Calculated properties

Task: estimate the r²SCAN result for Pb₇Se₄Te₃ (Immm, #71).
Answer: unit cell dimension a 4.468 Å, unit-cell edge length b 6.355 Å and c lattice constant 31.34 Å

Task: estimate the HSE06 result for LiCs₂PO₄ (Cmc2₁, #36).
Answer: unit cell dimension a 5.831 Å, unit-cell edge length b 12.29 Å and c lattice constant 8.099 Å

Q: What does vdW-DF2 give for CrMnF₅ (C2/c, #15)?
A: The calculated widest band gap in the vicinity of the Fermi level is 1.020 eV and the calculated electronic gap between occupied and empty levels is 1.020 eV.

Q: What does HISS give for Te substituting for Se in a sheet of ScAgP2Se6 (1 in 18)?
A: The IP is 6.5 eV.

Q: What does HSE06 give for the (11-20) surface of Ba3Sr (P-6m2) (4.3 Å film)?
A: The calculated energy band gap is 0.0 eV.

Q: What does PET-OMat-S (machine-learned potential) give for the neutral Si self-interstitial in SiTe₂ (C2/c, #15) (36-atom host supercell, Te-rich regime) (remark: doubtful: it includes the strain energy of another functional's geometry)?
A: The E_f is 1.4 eV.

Q: What does GGA-PBEsol give for ordered Sc₀.₂Al₀.₈N (Immm, #71)?
A: The electron effective mass m* is 0.49 m0.

Task: estimate the r²SCAN+rVV10 result for IrCr (Cmmm, #65).
Answer: density of states within about 0.2 eV of the Fermi energy 0.917 states/eV per atom and Fermi-surface average of vF 2.972 10⁵ m/s

Q: What does HISS give for an Ag dopant on a Ni site (next to 9 Ni and 3 Si) in Ni₅Si (P-62m, #189) (1 in every 30 substituted)?
A: The density of states within about 0.4 eV of the Fermi energy is 0.600 states/eV per atom.

Q: What does r²SCAN+rVV10 give for a neutral Ni vacancy in orthorhombic NiMnGe (Pnma, #62) (24-atom host supercell, chemical potentials taken from the elemental phases) (remark: doubtful: it includes the strain energy of another functional's geometry)?
A: The E_f is 1.2 eV.

Q: What does PET-OMat-S (machine-learned potential) give for In₂Ba₃Ge₄ (C2/m, #12)?
A: The cell volume per atom is 30 Å^3/atom.

Task: estimate the r²SCAN result for a (1 0 0)-oriented surface of Al₂MgGeN₄ (I-42m, #121) (4.5 Å thick film).
Answer: work function φ 5.9 eV

Q: What does r²SCAN+SOC give for Bi₂Ni₃Se₂ (I2₁3, #199)?
A: The density of states within about 0.4 eV of the Fermi energy is 0.397 states/eV per atom.

Q: What does rev-vdW-DF2 give for a (11-20)-oriented surface of AlMoN₂ (P3m1, #156) (9.0 Å thick film)?
A: The work function φ is 4.0 eV.

Q: What does GGA-PBEsol give for a (1 1 0)-oriented surface of half-Heusler PbPtHf (11.3 Å thick film)?
A: The γ_surf is 1.7 J m⁻².

Task: estimate the r²SCAN result for a neutral Sc vacancy in Al₃Sc₂YN₆ (P-3m1, #164) (cell size N_atoms = 48) (remark: doubtful: the moment doesn't fit the electron count, so bands are partly filled on this k-mesh).
Answer: total magnetic moment per cell 2.054 μ_B and maximum site-projected spin moment 0.348 μ_B

Task: estimate the PET-MAD-S 1.6 (machine-learned potential) result for a (0 1 0)-oriented surface of NbHf₄C₂N₃ (Cm, #8) (6.8 Å thick film).
Answer: γ_surf 1.6 J m⁻²

Q: What does r²SCAN give for the (11-20) surface of Eu2PI (R-3m) (6.4 Å film)?
A: The magnetization M is 3.5 Bohr magnetons per atom.

Task: estimate the PBEsol+DMFT result for AgCuCr₂SbS₆ (C2, #5).
Answer: calculated energy band gap 0.0 eV

Q: What does r²SCAN give for Zn substituting for In in SrPtAuIn (R3m) (1 in 8) (remark: doubtful: the average over energy may be far from the value at the Fermi level itself, and can even change the other way)?
A: The density of states within about 0.4 eV of the Fermi energy is 0.377 states/eV per atom.

Task: estimate the HISS+SOC result for a Be dopant on an Al site in 211 MAX phase AlTa₂C (1 in every 8 substituted).
Answer: density of states within about 0.4 eV of the Fermi energy 0.235 states/eV per atom

Q: What does r²SCAN give for MnZn12 (Im-3)?
A: The density of states within about 0.4 eV of the Fermi energy is 0.355 states/eV per atom, the spin polarisation near the Fermi level is -9.72 % and the maximum site-projected spin moment is 3.559 μ_B.

Q: What does N12 give for a (1 0 0)-oriented surface of BiIn₂Au₂ (Cmc2₁, #36) (8.6 Å thick film)?
A: The density of states within about 0.2 eV of the Fermi energy is 0.415 states/eV per atom.

Task: estimate the HSE06 result for a (0 0 1)-oriented surface of Ga₄Fe₄Y₃ (I-43m, #217) (10.9 Å thick film).
Answer: magnetization M 0.9 Bohr magnetons per atom

Q: What does r²SCAN give for a (100) surface slab of BiSnIn (thickness ~9 Å, Hg replacing the outermost In atoms)?
A: The density of states within about 0.2 eV of the Fermi energy is 0.430 states/eV per atom.

Task: estimate the vdW-DF-cx result for AuNb₃ (Pm-3n, #223).
Answer: density of states within about 0.4 eV of the Fermi energy 1.165 states/eV per atom

Task: estimate the r²SCAN result for a nanosheet of Al₂Ni₂Se₅ (P-3m1, #164) (layer number N = 1) (remark: not the ground state; doubtful: it includes the strain energy of another functional's geometry).
Answer: formation energy per atom -0.6 eV atom⁻¹

Task: estimate the HISS result for a nanosheet of SnGeS₂Se₂ (P2₁/m, #11) (4-layer-thick film) (remark: doubtful).
Answer: electron effective mass m* 0.32 m0

Q: What does HSE12s give for a (1 0 0)-oriented surface of CuScSe₂ (C2/m, #12) (12.5 Å thick film)?
A: The calculated direct band gap is 1.745 eV.

Q: What does GGA-PBEsol give for WRb₂Br₆ (Fm-3m, #225)?
A: The density of states within about 0.2 eV of the Fermi energy is 1.092 states/eV per atom.

Task: estimate the HSE06 result for the (100) surface of GaMoO4F (P4/nmm) (13.6 Å film).
Answer: calculated energy band gap 4.6 eV

Q: What does MACE-MPA-0 (machine-learned potential) give for Fe2Rh5AuAl4 (I4/mmm) (remark: doubtful: it relaxed to a cell whose proportions differ from the given one's by over 8%)?
A: The θD from the mean sound velocity is 367.9 K.